First-principles data

## cubic ordered Zn0.25Cd0.75S (space group P-43m)
GGA-PBE results
excess enthalpy over a mechanical mixture of F-43m ZnS and F-43m CdS: 10.12 meV atom⁻¹